{"formula": "monoclinic As15 O24 Y1", "sg": "Pm", "xc": "r²SCAN", "minimum splitting between the top two valence bands near the VBM [eV]": 0.09, "smallest principal effective mass of holes [mₑ]": 7.28, "energy separation between the VBM and the opposite-spin valence band edge [eV]": 0.00, "splitting between the top two valence bands at the VBM [eV]": 0.27}
{"formula": "monoclinic Nb2 O8 Ti1 Zn1", "sg": "P2", "xc": "r2SCAN+rVV10", "minimum splitting between the top two valence bands near the VBM [eV]": 0.20, "smallest principal effective mass of holes [mₑ]": 2.47, "hole effective mass in the heaviest direction [mₑ]": 10.6, "splitting between the top two valence bands at the VBM [eV]": 0.45}